With HSE06, we obtain for Mg on Si's site next to interstitial C in 4H-SiC [P63mc] (4H polytype, charge -1, spin 1/2, on the quasi-cubic site of Si, about Cs symmetry, nucleus: Si with 4 C at 1.82 to 1.91 Å, 3.28 Å from the atom with the most spin, mean of 2 alike) (remark: rough, as it's sensitive to the k-mesh; the isotropic part lacks core polarization) an isotropic hyperfine interaction with the ²⁹Si nucleus of -11.2 MHz and an anisotropic ²⁹Si hyperfine constant b (A∥ = a + 2b) of -0.16 MHz.